First-principles data

Compound & Symmetry & System & Theory & Remark & Result \\
\hline
CrZn & P4/mmm & - & vdW-DF-cx & not the ground state; doubtful & mean density of states in a window of roughly ±0.2 eV centred on E$_F$ 0.734 states/eV per atom; average v$_F$ 3.486 10⁵ m/s \\
HfNbGaC & P-6m2 & - & PET-OMat-S (machine-learned potential) & - & atomic volume 15.5 Å3/atom \\
Cd$_6$Au & R$\bar{3}$ & with the lattice vectors of Cd$_6$Cu & HSE12s & - & mean density of states in a window of roughly ±0.2 eV centred on E$_F$ 0.300 states/eV per atom \\
TiAl8 & I4/mmm & - & PET-OMat-S (machine-learned potential) & - & atomic volume 16.4 Å3/atom \\
CaGeTe$_2$ & Fd$\bar{3}$m & - & PBEsol & - & atomic volume 28.8 Å3/atom \\
MgGaSbS & R3m & - & r2SCAN & - & harmonic mean of the directional hole effective masses 0.167 mₑ \\
Ta2MoO8 & Cmm2 & +4.5% shear strain between [010] and [001] & PET-OMat-S (machine-learned potential) & doubtful: the cells may differ in a second way, such as a distortion that only some of them made, so their differences needn't come from the stated change & strain-induced change in total energy 4.380 meV per atom \\
VPb2 & P6222 & - & MACE-MPA-0 (machine-learned potential) & not the ground state; doubtful: it relaxed to a cell whose proportions differ from the given one's by over 8% & min. optical phonon freq. at Γ (imag. as negative) 24.73 1/cm \\
HfTiRuFe & P4mm & - & TM & - & atomic volume 14.7 Å3/atom \\
Ta$_3$Nb$_2$Rh & P4/mmm & biaxially strained by +1.5% in the (001) plane & r2SCAN & - & a 3.316 Å; c-axis length 9.569 Å; ρ 13.12 g cm⁻³; mean nearest-neighbour distance 2.828 Å; shortest Nb nearest-neighbour distance 2.844 Å; distance from Nb to its farthest first-shell neighbor 3.316 Å \\
TiWNiAl$_5$ & P2 & - & PET-OMat-S (machine-learned potential) & - & min. optical phonon freq. at Γ (imag. as negative) 104.8 1/cm \\
InSbS$_3$ & P3m1 & with the lattice vectors of InSbSe$_3$ & HSE06+D3(BJ) & - & calculated band gap 1.19 eV \\